DFT (r2SCAN) run on La3NOS2 in C2/m finished: direction-averaged optical dielectric constant = 5.588, static refractive index n(0) averaged over directions = 2.364